r2SCAN+rVV10 gives single Li atom on freestanding 1H-MoSe2 monolayer with one Se vacancy in the top Se layer (remark: this method missed its lab check; the top is a crossing of two electronic states) a transition-state energy for penetration relative to the free atom of 1.02 eV, an E_TS for penetration vs. bulk Li of 2.64 eV and a transition-state energy for passing through the sheet, relative to an adatom on the pristine sheet of 2.62 eV.
PBEsol (partly with r2SCAN force constants) + T-matrix and Boltzmann transport predicts that an oxygen dopant on a carbon site (OC) in 4H-CSi (space group P63mc) (4H polytype, hexagonal (h) C site, charge +2, no free-carrier scattering, 1e20 defects/cm³, averaged over directions) (remark: the same calculation in r2SCAN missed its lab check on dopants that give free carriers; the defect's scattering is probably a little low) has a κ_lat at 300 K with boundary scattering (L = 20 nm) of 26.3 W/(m·K), a κ_lat at 300 K with boundary scattering (L = 100 nm) of 60.2 W/(m·K) and a κ_lat at 300 K with boundary scattering (L = 1000 nm) of 121 W/(m·K).
rev-vdW-DF2//r2SCAN+rVV10 gives the reaction N-H* + N-Si(SiCl3)Cl2* → (N)2Si(SiCl3)Cl* + HCl (later ligand exchange; following N-H* + Si2Cl6 → N-Si(SiCl3)Cl2* + HCl; the grafted Si is bonded to one NH of the surface; SiCl3 = trichlorosilyl) on β-Si3N4(0001) surface with 6.0 NH2/nm² and 6.0 NH/nm² (1.50 nm² cell) (remark: not checked against measurements; may be largely strain; other bonds change too) an energy of reaction to the separated products of 1.76 eV, a ΔE(ads. products), pre-desorption reaction energy of 0.72 eV and a desorption energy of the gas-phase product of 1.03 eV.
r2SCAN molecular dynamics gives one impact of a neutral 14.3 eV Xe atom on clean Pt(111) surface (incident at 45° from the normal, on a line that passes 1.84 Å from Pt at the top and 1.91 Å from Pt at the top, slab at 0 K, at the moment of the greatest force on the projectile) (remark: one trajectory, not a mean) a force on the incident particle of 14.7 eV/Å, a projectile–Pt nearest-neighbor distance of 2.10 angstrom, a height of the topmost host atom minus that of the projectile of -1.56 angstrom and a projectile KE of 6.22 eV.
r2SCAN + spin-orbit coupling predicts that Ir3Lu5 (space group P63/mcm) (r2SCAN structure) has a Fermi velocity averaged over the Fermi surface of 3.03 ×10⁵ m/s.
r2SCAN+rVV10 gives Ir3 cluster adsorbed on clean alpha-MoO3(010) (unreacted with the surface) (remark: this method missed its lab check) an energy of the heaped or upright form less the flat-lying form of 0.88 eV.
DFT (r2SCAN) gives the complex formed by a sulfur dopant on an oxygen site and a silicon dopant on a hafnium site (SO–SiHf) in monoclinic HfO2 (charge 0, at a 4-fold site of O, C1 symmetry, local vibrational mode: the only one, mainly a stretch of O-Si) (remark: its lab check passed, but had no case like this; may lie within the host's longitudinal optical band) a harmonic vibrational frequency shift on substituting ³⁰Si for the defect's ²⁸Si of -5.9 cm⁻¹.
ωB97M-V//ωB97X-D3(BJ) predicts that the gas-phase dissociation CF2=CFCH=CH2 → C2F3 + C2H3 (parent molecule: 1,1,2-trifluoro-1,3-butadiene) (remark: not checked against measurements) has a bond dissociation energy D_0 of 5.37 eV.